Calculated properties

According to LDA, InGa$_2$AsSb$_2$(0 1 0) (Cm) (thickness t = 6.5 Å) has a VBM depth below vacuum of 4.83 eV.

At the HSE06 level, YSc$_4$AlN$_6$(1 0 0) (C2/m) (thickness t = 14.2 Å) shows a VBM depth below vacuum of 3.54 eV.

At the HSEsol level, Pb$_4$GeSe$_5$(1 1 0) (I4) (thickness t = 13.4 Å) shows a VBM depth below vacuum of 4.80 eV.

According to r²SCAN+SOC, a sheet of CdCl2-type CoCl2 (R-3m) (3 layers) has a VBM depth below vacuum of 6.90 eV.

At the TASK level, cesium bromodiiodide(0 0 1) (Pnma) (thickness t = 9.7 Å) shows a VBM depth below vacuum of 6.32 eV.

According to HISS+SOC, CsKPdH$_4$(1 0 0) (I-4m2) (thickness t = 6.1 Å) has a VBM depth below vacuum of 5.56 eV.

At the PBEsol level, a sheet of InSbSe3 (remark: doubtful) shows a VBM depth below vacuum of 5.30 eV.

According to PBEsol, the (100) surface of SnGe2 (C2/m) (9.0 Å film, hydrogen-capped) has a VBM depth below vacuum of 4.65 eV.

According to HSE06, lithium gallate(1 1 0) (I-42d) (thickness t = 4.7 Å) has a VBM depth below vacuum of 6.90 eV.

According to r2SCAN, the Se$_\text{Te}^{0}$ defect in a sheet of Hf$_3$S$_2$SeTe$_3$ (36-atom simulation cell) has a VBM depth below vacuum of 5.06 eV.

According to HSE06, the (110) surface of Sr2MgSb2 (Cmc21) (9.2 Å film) has a VBM depth below vacuum of 3.36 eV.

At the r²SCAN+D3(BJ) level, a 2D slab of TeSe$_2$ (R-3m) (2-layer stack) (remark: doubtful: the reference from which the result counts may be unsound) shows a VBM depth below vacuum of 5.70 eV.

According to HSE12, germanium dioxide(1 0 0) (Pnma) (thickness t = 9.7 Å) has a VBM depth below vacuum of 8.52 eV.

According to r2SCAN, a sheet of TiMn2S6 (C2/m) (2 layers) has a VBM depth below vacuum of 5.92 eV.

At the LDA level, K$_2$AuAgO$_4$(0 1 0) (Amm2) (thickness t = 4.3 Å) shows a VBM depth below vacuum of 3.74 eV.

At the r2SCAN level, SrAuP(0 0 1) (P2$_1$3) (thickness t = 6.5 Å) shows a VBM depth below vacuum of 3.57 eV.

At the HSE06 level, La$_2$NBi(1 0 0) (P4/nmm) (thickness t = 11.9 Å) shows a VBM depth below vacuum of 2.88 eV.

At the HSE06 level, the (100) surface of Li5CuO4 (C2/m) (6.7 Å film) shows a VBM depth below vacuum of 6.54 eV.

According to HSE06, ZnAl$_4$As$_4$Se(11-20) (R3m) (thickness t = 8.0 Å) has a VBM depth below vacuum of 5.89 eV.

At the r2SCAN level, scandium tantalate(0 0 1) (P2$_1$) (thickness t = 5.1 Å) shows a VBM depth below vacuum of 4.69 eV.

According to PBEsol, Cd$_3$ZnS$_3$Te(11-20) (R3m) (thickness t = 12.4 Å) has a VBM depth below vacuum of 5.85 eV.

At the SOGGA level, ScBiO$_3$(1 0 0) (Pnma) (thickness t = 8.8 Å) shows a VBM depth below vacuum of 5.46 eV.

According to revTPSS, magnesium oxide(10-10) (P6$_3$mc) (thickness t = 11.3 Å) has a VBM depth below vacuum of 5.00 eV. When MgO (Fm-3m) is measured, the ionisation energy is 6.7 eV (MIES).

At the HLE16 level, PbTe$_2$(0 0 1) (Pa-3) (thickness t = 7.6 Å) shows a VBM depth below vacuum of 5.53 eV.

At the PBEsol level, the (100) surface of La2Mn2O3Se2 (I4/mmm) (4.0 Å film) (remark: not the ground state) shows a VBM depth below vacuum of 4.15 eV.

According to HSE06, Ag$_2$CdSiSeTe$_3$(0 1 0) (Cm) (thickness t = 17.5 Å) has a VBM depth below vacuum of 5.71 eV.

At the HISS level, a slab model of the (100) surface of Ba$_2$Cu$_2$O$_3$ (thickness ≈ 13 Å, indices referred to the ordered cell, Sr substituted for the outermost Ba) shows a VBM depth below vacuum of 5.39 eV.

At the BEEF-vdW level, Cd$_2$Hg$_2$ZnTe$_5$(1 0 0) (I-4m2) (thickness t = 6.8 Å) shows a VBM depth below vacuum of 5.18 eV.

At the v2-sregTM level, Rb$_2$MgFeH$_6$(11-20) (P-3m1) (thickness t = 6.0 Å) shows a VBM depth below vacuum of 2.42 eV.

According to LDA, the V$_\text{Te}^{0}$ defect (site 2 of 4) in a sheet of WMo$_3$Se$_4$Te$_4$ (72-atom simulation cell) (remark: doubtful) has a VBM depth below vacuum of 5.74 eV.

According to PBEsol, InGaSb$_2$(1 1 0) (Pmn2$_1$) (thickness t = 8.7 Å) has a VBM depth below vacuum of 4.69 eV.

At the r2SCAN level, the (11-20) surface of MgHg3S3Se (R3m) (10.4 Å film) shows a VBM depth below vacuum of 5.79 eV.